Calculated properties

formula; space group; functional; result
LuBi7Zn16V8O48; P1; HSEsol; mean atomic volume 12.6 Å³/atom
2H-tungsten diselenide; -; an optimally tuned hybrid (PBE-based); "tuned short-range exact-exchange mixing parameter 6.0 %; second central moment of the Wannier function used in the tuning procedure 4.36 Å²"